[r2SCAN] Ti4TaNb2C2N5 [R-3m]: ΔHf = -1.45 eV atom⁻¹
[r2SCAN] ordered TiSe0.75S0.25 [P-6m2]: ΔHf = -1.32 eV atom⁻¹
[r2SCAN+rVV10] KAcS2 [P4/mmm]: ΔHf = -1.99 eV atom⁻¹
[r2SCAN] α-lanthanum metaborate: ΔHf = -2.98 eV atom⁻¹
[r2SCAN] BaMg4Ag [Pmma]: ΔHf = -0.12 eV atom⁻¹
[r2SCAN] Rb8Ta6O19 [I4/m]: ΔHf = -2.76 eV atom⁻¹
[r2SCAN] NH4Ga4F12 [P3m1]: ΔHf = -2.24 eV atom⁻¹
[r2SCAN] Lu3Al2B3O12 [Ia-3d]: ΔHf = -3.23 eV atom⁻¹
[r2SCAN+rVV10] LiAsTe2 [C2/m]: ΔHf = -0.37 eV atom⁻¹
[r2SCAN] Cs2BaPbF6 [P2_1/c]: ΔHf = -3.15 eV atom⁻¹
[optB86b-vdW] ScBe2C2 [P-3m1]: ΔHf = -0.36 eV atom⁻¹
[r2SCAN] SrPtAl4Ge2 [P4/mmm]: ΔHf = -0.66 eV atom⁻¹
[r2SCAN] Zr2HgZn2 [P4/mbm]: ΔHf = -0.33 eV atom⁻¹
[r2SCAN] Mo4TcSiB2 [Fmm2]: ΔHf = -0.40 eV atom⁻¹
[r2SCAN] Li2Rh3Si5 [Ibam]: ΔHf = -0.59 eV atom⁻¹
[r2SCAN] Zr5C4N [R-3m]: ΔHf = -1.22 eV atom⁻¹
[r2SCAN] YGaAl2 [P4/mmm]: ΔHf = -0.46 eV atom⁻¹
[r2SCAN] ordered In0.5Ga0.5S [R3m]: ΔHf = -0.70 eV atom⁻¹
[r2SCAN] Li4RhH4 [I4/m]: ΔHf = -0.46 eV atom⁻¹
[r2SCAN] Pb2In2S5 [Cmcm]: ΔHf = -0.67 eV atom⁻¹
[r2SCAN+U] BaCu3O4 [Cmmm]: ΔHf = -1.35 eV atom⁻¹
[r2SCAN] PmPt2B2C [I4/mmm]: ΔHf = -0.71 eV atom⁻¹
[r2SCAN+rVV10] (NH4)2K10NaZn6RhF28 [P1]: ΔHf = -2.42 eV atom⁻¹
[HSEsol] ScAlN2 [Pna21]: ΔHf = -1.71 eV atom⁻¹
[r2SCAN+rVV10] K3NaMg2Ge2O8 [Pca21]: ΔHf = -2.24 eV atom⁻¹
[optB86b-vdW] Bi2InTe4 [R-3m]: ΔHf = -0.23 eV atom⁻¹
[r2SCAN] GaVO4 (gallium vanadate) [R3c]: ΔHf = -2.31 eV atom⁻¹
[r2SCAN+rVV10] CaMg3Ge4As8 [P-4]: ΔHf = -0.36 eV atom⁻¹
[PBEsol] NbMoGa6 [P4/mmm]: ΔHf = -0.24 eV atom⁻¹
[r2SCAN+U] MgNiO2 [P4/mmm]: ΔHf = -2.16 eV atom⁻¹
[r2SCAN] Sc2MoC2Se [P-3m1]: ΔHf = -0.90 eV atom⁻¹
[r2SCAN] Ag2InBTe4 [I-4]: ΔHf = -0.11 eV atom⁻¹